Simulation summary

titanium molybdenum antimonide (Ti$_2$MoSb) (P4/mmm, #123), (110) facet, 4.8 Å thick film by PET-OMat-S (machine-learned potential) -> surface energy per unit area 1.10 J/m²
francium sodium phosphide (FrNa$_2$P) (Pmmn, #59), (100) facet, 5.0 Å thick film by r²SCAN+D4 -> surface energy per unit area 0.33 J/m²
MgCN2 (P63/mmc), (11-20) surface, 8.1 Å film by PET-OMAD-S (machine-learned potential) -> surface energy per unit area 0.78 J/m²
intermetallic HfCoNiIn (F$\bar{4}$3m, #216), (110) facet, 8.7 Å thick film by PET-OMat-S (machine-learned potential) -> surface energy per unit area 1.54 J/m²
RbLiCl2 (P4/nmm), (100) surface, 4.7 Å film by DFT (PBEsol) -> surface energy per unit area 0.19 J/m²
intermetallic PdAl (P2$_1$3, #198), (110) facet, 3.4 Å thick film by optB88-vdW (remark: doubtful: it includes the strain energy of another functional's geometry) -> surface energy per unit area 1.64 J/m²
MnP-type IrSi (Pnma, #62), (010) facet, 9.7 Å thick film by rVV10 (remark: doubtful: it includes the strain energy of another functional's geometry) -> surface energy per unit area 2.10 J/m²
VPd2Au (R3m), (11-20) surface, 5.5 Å film by MACE-MPA-0 (machine-learned potential) -> surface energy per unit area 1.39 J/m²
intermetallic InBi (Pmmn, #59), (010) facet, 16.9 Å thick film by HISS+SOC (remark: doubtful: it includes the strain energy of another functional's geometry) -> surface energy per unit area 0.31 J/m²
titanium tantalum selenide (TiTa$_2$Se$_4$) (C2/m, #12), (010) facet, 8.5 Å thick film by PET-OMat-S (machine-learned potential) -> surface energy per unit area 0.94 J/m²
intermetallic ZrPtZn$_2$ (F$\bar{4}$3m, #216), (110) facet, 4.5 Å thick film by r²SCAN+SOC -> surface energy per unit area 1.51 J/m²
intermetallic Sr$_2$In$_3$Bi$_2$ (C2/m, #12), (100) facet, 16.8 Å thick film by hybrid DFT (HSE06) (remark: doubtful: it includes the strain energy of another functional's geometry) -> surface energy per unit area 0.37 J/m²
HfZrN (P3m1), (11-20) surface, 8.1 Å film by DFT (r2SCAN) -> surface energy per unit area 2.19 J/m²
magnesium oxide (MgO) (P6$_3$mc, #186), (11$\bar{2}$0) facet, 6.5 Å thick film by HISS (remark: doubtful: it includes the strain energy of another functional's geometry) -> surface energy per unit area 1.48 J/m²; vs expt.: MgO (Fm-3m): surface energy 1.2 J/m² (298 K)
lithium calcium bromide (Li$_2$CaBr$_4$) (C2/m, #12), (110) facet, 4.0 Å thick film by DFT (PBEsol) -> surface energy per unit area 0.20 J/m²
L12 PtNi$_3$, (111) facet, 4.2 Å thick film by DFT (r2SCAN) -> surface energy per unit area 1.97 J/m²
intermetallic BaSrAg$_2$Zn$_2$ (P$\bar{3}$m1, #164), (11$\bar{2}$0) facet, 6.9 Å thick film by hybrid DFT (HSE06) (remark: doubtful: it includes the strain energy of another functional's geometry) -> surface energy per unit area 0.63 J/m²
Heusler ScPd$_2$Ga, (110) facet, 20.0 Å thick film by DFT (PBEsol) -> surface energy per unit area 1.35 J/m²
intermetallic Y$_3$RhPd$_2$Sn$_3$ (P$\bar{6}$2m, #189), (10$\bar{1}$0) facet, 13.0 Å thick film by mBEEF (remark: doubtful: it includes the strain energy of another functional's geometry) -> surface energy per unit area 1.31 J/m²
CsAuSe2S (C2/c), (001) surface, 3.5 Å film by DFT (LDA) (remark: doubtful: it includes the strain energy of another functional's geometry) -> surface energy per unit area 0.18 J/m²
NbRu2Al (P4/mmm), (110) surface, 8.7 Å film by r²SCAN+rVV10 (remark: doubtful: it includes the strain energy of another functional's geometry) -> surface energy per unit area 2.71 J/m²
magnesium cadmium zinc telluride (MgCdZnTe$_3$) (Imm2, #44), (100) facet, 8.9 Å thick film by r²SCAN+D3(BJ)+SOC (remark: doubtful: it includes the strain energy of another functional's geometry) -> surface energy per unit area 0.41 J/m²
Zr3NbC2N2 (P-6m2), (11-20) surface, 6.3 Å film by hybrid DFT (HSE06) (remark: doubtful: it includes the strain energy of another functional's geometry) -> surface energy per unit area 3.00 J/m²
Au2AgZn (P4/mmm), (110) surface, 10.4 Å film by PET-OMat-S (machine-learned potential) -> surface energy per unit area 0.81 J/m²
intermetallic NiCu (I4$_1$/amd, #141), (001) facet, 12.2 Å thick film by EAM (force field) -> surface energy per unit area 2.70 J/m²
Ca$_2$Cu$_2$AsSb (P$\bar{6}$m2, #187), (11$\bar{2}$0) facet, 8.6 Å thick film by hybrid DFT (HSE06) (remark: doubtful: it includes the strain energy of another functional's geometry) -> surface energy per unit area 0.88 J/m²
Bi2Se3 (P21/m), (100) surface, 7.2 Å film by PET-OMat-S (machine-learned potential) -> surface energy per unit area 0.07 J/m²
PdAg3 (P63/mmc), (10-11) surface, 10.1 Å film by EAM (force field) -> surface energy per unit area 1.23 J/m²
Zr2S (P-3m1), (11-20) surface, 14.1 Å film by HISS (remark: doubtful: it includes the strain energy of another functional's geometry) -> surface energy per unit area 1.87 J/m²
calcium magnesium nitride (Ca$_6$Mg$_2$N) (Fm$\bar{3}$m, #225), (111) facet, 11.8 Å thick film by DFT (r2SCAN) -> surface energy per unit area 0.60 J/m²
zirconium vanadium manganese germanide (Zr$_2$VMnGe$_2$) (P$\bar{4}$m2, #115), (001) facet, 21.2 Å thick film by DFT (r2SCAN) (remark: doubtful: it includes the strain energy of another functional's geometry) -> surface energy per unit area 2.01 J/m²
intermetallic Ti$_3$Ru$_2$Pt (P4/mmm, #123), (110) facet, 4.4 Å thick film by vdW-DF2 (remark: doubtful: it includes the strain energy of another functional's geometry) -> surface energy per unit area 1.49 J/m²